Calculated properties

According to r²SCAN, PbMnS3 (P6_3mc) has a calculated electronic band gap of 0.00 eV. According to PET-OMat-S (machine-learned potential), InGaGe (P6_3/mmc) (remark: doubtful: it relaxed to a cell whose proportions differ from the given one's by over 8%) has an enthalpy of formation of 0.11 eV/atom. At the PET-OMat-S (machine-learned potential) level, Pd2CoNiGe2 (P-6m2) shows an arithmetic mean of the Voigt and Reuss shear moduli of 55.76 GPa, an aggregate Young's modulus Y (VRH) of 150.8 GPa, a single-crystal elastic constant C11 of 274.2 GPa, a single-crystal elastic constant C12 of 152.8 GPa, a single-crystal elastic constant C13 of 122.1 GPa and a single-crystal elastic constant C33 of 209.4 GPa. According to PBE+U, K2Ti7Cr2O19 (C2/m) has a magnetization M of 0.13 μB/atom. According to GGA-PBEsol, Sr2ZrTiO6 (P4/mmm) (P4/mmm order with 33% unlike pairs) has a volume per atom of 13.0 Å^3/atom. According to PET-OMat-S (machine-learned potential), RuCo3NiSi10 (Cm) has a frequency of the lowest Γ-point optical mode (negative values denote imaginary frequencies) of 83.79 cm⁻¹. At the GGA-PBEsol level, Pb4SSe3 (I4/mmm) (+2.25% uniaxial strain along [001], other dimensions held) shows a calculated electronic band gap of 0.18 eV. At the GGA-PBEsol level, RbCaInP2 (P-4m2) shows an enthalpy of formation of -0.53 eV/atom. According to GGA-PBEsol, Li4AsH (I4_1/a) has a crystallographic density D_x of 1.938 g/cm³, a mean nearest-neighbour (NN) spacing of 1.974 angstrom, a unit-cell parameter a of 5.335 angstrom, a cell length c of 12.48 angstrom and a ⟨d_NN⟩ (As site, 8-fold coordination) of 2.548 angstrom. According to PBE+D3(BJ), VSn2S2Se4 (Cm) (+1.5% biaxial strain in the (001) plane) has a DOS within ~0.2 eV of E_F of 0.531 states/eV per atom, a spin polarization ratio near the Fermi energy of 60.98 %, a max. atomic spin moment m_s of 1.167 Bohr magnetons, a strain energy E_s of 3.149 meV atom⁻¹ and an average in-plane stress (σ_xx + σ_yy)/2 (tensile > 0) of 1.496 GPa. According to HSE03, VCuBr2F (P2/m) has a calculated electronic band gap of 2.40 eV. According to PBEsol0, Pb3STe2 (I4/mmm) (I4/mmm order) has a calculated electronic band gap of 1.20 eV.